Computed values

(110)-oriented Mg₂₃Sr₆ surface [Fm3̄m, #225], Sr₂Mg₁₁-terminated, with 2 Mg beneath | r²SCAN | work function: 3.39 eV
(001)-oriented Al₄PdLa surface [Cmcm, #63], Al-terminated, with LaPdAl beneath | r²SCAN | work function: 3.65 eV
(112̄0)-oriented PbPdYb surface [P6̄2m, #189], terminated by 2 Pd (out of 3 Pd), with Yb beneath | r²SCAN | work function: 3.75 eV
CaLa2Ag3 [P4/mmm], (103) surface, ending in CaLa2Ag3 over CaLa2Ag3 | r²SCAN | work function: 2.89 eV